According to RPBE on r2SCAN+rVV10 geometries, the short-circuited Mo(110)/Pca2_1-Hf0.5Zr0.5O2(001)/Mo(110) heterostructure (8-cation-layer monodomain film, cation-ordered, sharp interfaces, bcc Mo electrodes strained to the film lattice, 1/2 excess F per terminal cation at the top interface, P referenced to cubic fluorite and directed away from the top electrode) (remark: not checked against measurements) has a Δ(E_CBM − E_F) at the top interface relative to the stoichiometric termination of -0.22 eV.